Simulation summary

With phonons alone in r2SCAN, at 300 K, we obtain for Au<sub>2</sub>Pd<sub>4</sub>YCa (I4/mmm, #139) an electronic mean free path ℓ at T = 300 K calculated with r²SCAN of 46.3 nm.
Calculations on GaPt<sub>2</sub> (Fm-3m, #225) with phonons alone in r2SCAN, at 300 K yield an electronic mean free path ℓ at T = 300 K calculated with r²SCAN of 29.3 nm.
With phonons alone in r2SCAN, at 300 K, we obtain for La<sub>4</sub>PSe<sub>3</sub> (Pm-3m, #221) an electronic mean free path ℓ at T = 300 K calculated with r²SCAN of 8.2 nm.
Calculations on Cu<sub>2</sub>MgLa<sub>2</sub> (Cmmm, #65) with phonons alone in r2SCAN, at 300 K yield an electronic mean free path ℓ at T = 300 K calculated with r²SCAN of 3.6 nm.